Simulation summary

amorphous indium gallium zinc oxide with an atomic ratio of In:Ga:Zn = 2:3:1, O atom (neighbours Ga at 1.87 Å (which has 4 O), Ga at 1.90 Å (5 O), In at 2.16 Å (3 O); 2.65 Å from the defect) at an O vacancy with one H 2.3 Å away (charge 0; as H on metal; the missing O was bonded to 2 In and 1 Ga; the metals nearest to the vacant site are Ga at 1.7 Å, In at 1.8 Å, In at 2.5 Å, Ga at 2.9 Å and Zn at 3.1 Å) by HSE06 on r2SCAN geometries (remark: a learned potential made the glass; this form is never the stable one in HSE06) -> s-projected atomic spin population (PAW sphere) 0.007 electrons, p component of the local spin magnetization in the PAW sphere 0.034 electrons
amorphous Ga-Zn oxide (Ga:Zn = 1:1), Zn atom (neighbours O at 1.90, 1.95 and 2.04 Å; nearest metal Ga at 2.68 Å; 2.38 Å from the defect) at an O vacancy (charge +1; the missing O was bonded to 2 Ga and 1 Zn; nearest metals Ga at 1.6 Å, Ga at 2.0 Å, Zn at 2.4 Å, Zn at 3.1 Å and Zn at 3.2 Å) by r2SCAN meta-GGA (remark: a learned potential made the glass; this form is never the stable one in HSE06) -> s-projected atomic spin population (PAW sphere) 0.031 electrons, p component of the local spin magnetization in the PAW sphere 0.052 electrons, on-site d spin population (PAW sphere) 0.022 electrons
amorphous ternary oxide containing gallium and zinc in a mole ratio of 2 to 1, Ga atom (neighbours O at 1.80, 1.81, 1.90 and 1.96 Å; nearest metal Zn at 2.89 Å; 4.81 Å from the defect) at an O vacancy (charge +1; the missing O was bonded to 2 Ga and 1 Zn; nearest metals Ga at 1.7 Å, Zn at 2.3 Å, Ga at 3.1 Å, Ga at 3.3 Å and Ga at 3.4 Å) by HSE06 on r2SCAN geometries (remark: a learned potential made the glass; it may ionize in a larger cell; this form is never the stable one in HSE06) -> s-projected atomic spin population (PAW sphere) 0.003 electrons, p component of the local spin magnetization in the PAW sphere 0.001 electrons, on-site d spin population (PAW sphere) 0.000 electrons
amorphous ternary oxide containing indium and zinc in a mole ratio of 1 to 3, Zn atom (neighbours O at 1.97, 2.02, 2.03 and 2.03 Å; nearest metal Zn at 2.69 Å; 2.05 Å from the defect) at an O vacancy holding one H (charge 0; as H on metal; the missing O was bonded to 4 Zn; nearest metals Zn at 1.9 Å, Zn at 2.1 Å, Zn at 2.1 Å, Zn at 2.7 Å and Zn at 3.3 Å) by LAK on r2SCAN geometries (remark: a learned potential made the glass; the structure isn't a minimum in HSE06; it may ionize in a larger cell; this form is never the stable one in HSE06) -> s-projected atomic spin population (PAW sphere) 0.004 electrons, p component of the local spin magnetization in the PAW sphere 0.002 electrons, on-site d spin population (PAW sphere) 0.001 electrons
amorphous In-Ga oxide (In:Ga = 1:1), In atom (neighbours O at 2.01, 2.08, 2.24 and 2.30 Å; nearest metal Ga at 2.82 Å; 2.66 Å from the defect) with the most spin in its sphere at an O vacancy holding one H (charge 0; as H on metal; the missing O was bonded to 1 In and 2 Ga; nearest metals Ga at 2.0 Å, Ga at 2.3 Å, In at 2.4 Å, In at 2.7 Å and In at 3.5 Å) by HSE06 on r2SCAN geometries (remark: a learned potential made the glass; this form is never the stable one in HSE06) -> s-projected atomic spin population (PAW sphere) 0.106 electrons, p component of the local spin magnetization in the PAW sphere 0.078 electrons, on-site d spin population (PAW sphere) 0.014 electrons
InGaZnO4 in the amorphous phase, Ga atom (neighbours O at 1.81, 1.81, 1.84 and 1.87 Å; nearest metal Zn at 2.98 Å; 5.05 Å from the defect) at an O vacancy holding one H (charge 0; as H on metal; the missing O was bonded to 1 In, 1 Ga and 2 Zn; nearest metals Ga at 2.0 Å, Zn at 2.2 Å, In at 2.3 Å, Zn at 2.4 Å and In at 3.5 Å) by r2SCAN meta-GGA (remark: a learned potential made the glass; it may ionize in a larger cell; this form is never the stable one in HSE06) -> s-projected atomic spin population (PAW sphere) 0.005 electrons, p component of the local spin magnetization in the PAW sphere 0.003 electrons, on-site d spin population (PAW sphere) 0.001 electrons
Ga2O3 in the amorphous phase, H atom (neighbours Ga at 1.55 Å (which has 4 O); nearest O at 2.52 and 2.56 Å) at an O vacancy with one H 3.0 Å away (charge 0; as H on metal; the missing O was bonded to 3 Ga; the metals nearest to the vacant site are Ga at 1.2 Å, Ga at 1.8 Å, Ga at 2.5 Å, Ga at 3.1 Å and Ga at 3.2 Å) by HSE06 on r2SCAN geometries (remark: a learned potential made the glass; this form is never the stable one in HSE06) -> s-projected atomic spin population (PAW sphere) 0.004 electrons
amorphous ternary oxide containing indium and gallium in a mole ratio of 2 to 1, O atom (neighbours Ga at 1.82 Å (which has 4 O), In at 2.09 Å (6 O), In at 2.16 Å (4 O); 3.12 Å from the defect) at an O vacancy (charge +1; the missing O was bonded to 2 In and 1 Ga; nearest metals In at 2.0 Å, Ga at 2.0 Å, In at 2.0 Å, In at 3.5 Å and In at 3.9 Å) by HSE06 on r2SCAN geometries (remark: a learned potential made the glass; the structure isn't a minimum in HSE06; it may ionize in a larger cell; this form is never the stable one in HSE06) -> s-projected atomic spin population (PAW sphere) 0.009 electrons, p component of the local spin magnetization in the PAW sphere 0.041 electrons
amorphous ternary oxide containing indium and gallium in a mole ratio of 1 to 2, O atom (neighbours Ga at 1.85 Å (which has 4 O), Ga at 1.87 Å (4 O), In at 2.37 Å (5 O); 2.79 Å from the defect) at an O vacancy (charge +1; the missing O was bonded to 1 In and 2 Ga; nearest metals Ga at 1.6 Å, In at 1.8 Å, Ga at 2.6 Å, Ga at 3.3 Å and In at 3.4 Å) by r2SCAN meta-GGA (remark: a learned potential made the glass; this form is never the stable one in HSE06) -> s-projected atomic spin population (PAW sphere) 0.008 electrons, p component of the local spin magnetization in the PAW sphere 0.049 electrons
amorphous In-Zn oxide (In:Zn = 1:1), Zn atom (neighbours O at 1.93 and 1.95 Å; nearest metal Zn at 2.69 Å; 3.19 Å from the defect) with the most spin in its sphere at an O vacancy holding one H (charge 0; as H on metal; the missing O was bonded to 1 In and 2 Zn; nearest metals Zn at 1.8 Å, Zn at 1.9 Å, In at 2.7 Å, Zn at 3.2 Å and Zn at 3.7 Å) by LAK on r2SCAN geometries (remark: a learned potential made the glass; this form is never the stable one in HSE06) -> s-projected atomic spin population (PAW sphere) 0.147 electrons, p component of the local spin magnetization in the PAW sphere 0.079 electrons, on-site d spin population (PAW sphere) -0.014 electrons
amorphous ternary oxide containing gallium and zinc in a mole ratio of 1 to 2, Zn atom (neighbours O at 1.94, 2.00, 2.05, 2.19 and 2.25 Å; nearest metal Ga at 2.75 Å; 4.49 Å from the defect) at an O vacancy (charge +1; the missing O was bonded to 2 Ga and 1 Zn; nearest metals Zn at 1.4 Å, Ga at 2.1 Å, Ga at 2.5 Å, Ga at 2.7 Å and Ga at 3.3 Å) by HSE06 on r2SCAN geometries (remark: a learned potential made the glass; this form is never the stable one in HSE06) -> s-projected atomic spin population (PAW sphere) 0.002 electrons, p component of the local spin magnetization in the PAW sphere 0.002 electrons, on-site d spin population (PAW sphere) 0.001 electrons
amorphous ternary oxide containing gallium and zinc in a mole ratio of 5 to 1, Ga atom (neighbours O at 1.87, 1.89, 1.99, 2.04 and 2.09 Å; nearest metal Ga at 2.80 Å; 2.22 Å from the defect) at an O vacancy holding two H (charge +1; as two H on metals; the missing O was bonded to 2 Ga and 1 Zn; nearest metals Ga at 1.8 Å, Ga at 2.2 Å, Zn at 2.3 Å, Ga at 2.9 Å and Ga at 3.2 Å) by r2SCAN meta-GGA (remark: a learned potential made the glass; the structure isn't a minimum in HSE06; this form is never the stable one in HSE06) -> s-projected atomic spin population (PAW sphere) -0.001 electrons, p component of the local spin magnetization in the PAW sphere 0.000 electrons, on-site d spin population (PAW sphere) 0.001 electrons